DFT results

Formula & Space group & Method & Mean bond length at the Ag site for 11-fold coordination [Å] \\
\hline
Y-Cu-Ag-Zn compound YCu3AgZn2 & Fmm2, #42 & r²SCAN & 2.776 \\
YCu2Ag2Zn2 & Imm2 & r²SCAN & 2.813 \\